compound  theory  calculated lowest direct bandgap [eV]
hexagonal MoSi2  HSE06  1.107